Calculated properties

| Formula | Space group | Method | Result |
|---|---|---|---|
| YAgZn | P6₃/mmc | r²SCAN | bulk modulus K 70 GPa |
| Ca₂Mo₂Si₂C | C2/m | r²SCAN | L* value 75; a* coordinate in CIELAB color space -2; CIELAB yellow-blue coordinate b* -2; metric chroma C*_ab 3 |
| C₇H₇BrSe | Pna2₁ | r2SCAN+rVV10 | hole mass along the b-axis 3.4 m_e; hole effective mass along a 10 m_e; m*_h,∥c 11 m_e |
| Zr₃FeAu | Fmmm | r²SCAN | magnetic moment 0.00 Bohr magnetons per atom |